First-principles data

We ran RPBE//r²SCAN+rVV10 on the etch step (*O)SiF3 + HF(g) → *OH + SiF4(g) (HF breaking the last Si-O back bond; once the site has reacted with 2 HF) on amorphous SiO2 with 4.1 OH per nm² (at a site where one Si atom starts bonded to F at 1.57, F at 1.57, F at 1.57, O at 1.59 Å, 1.45 nm² cell) (remark: r2SCAN+rVV10 missed its lab check on barriers; one patch of a glass that a learned potential made; one site of one small amorphous model; the surface is metastable, as it has a lower form) and found that its activation energy from the adsorbed state is 1.54 eV, its transition state energy with respect to the separated reactants is 1.13 eV and its reverse reaction barrier with the products still adsorbed is 1.14 eV.
We ran HSE06-D3(BJ)//r²SCAN+rVV10 on the etch step (*Si)2(*SiH)SiBr + HF(g) → (*Si)2SiBrF + *SiH2 (HF breaking the Si-Si dimer bond) on H-terminated Si(100)-(2×1) (one H per dimer atom) (1.18 nm² cell) (remark: r2SCAN+rVV10 missed its lab check on barriers) and found that its activation energy from the adsorbed state is 1.85 eV, its TS energy relative to isolated reactants is 1.56 eV and its E_a,rev is 2.59 eV.